compound	space group	system	functional	result
InCuCo	I4mm	4 GPa	HISS	density of states within about 0.2 eV of the Fermi level 0.229 states/eV per atom; mean Fermi velocity 9.726 10⁵ m/s
GeWS2Se2	C2/m	-	LDA	density of states within about 0.2 eV of the Fermi level 0.440 states/eV per atom
Co2Te	Cmcm	-	r²SCAN+rVV10	density of states within about 0.2 eV of the Fermi level 0.641 states/eV per atom; spin polarisation near the Fermi level -26.32 %; largest spin moment on one atom 1.869 μB
WVSiC3	P3m1	-	mBEEF	density of states within about 0.2 eV of the Fermi level 0.415 states/eV per atom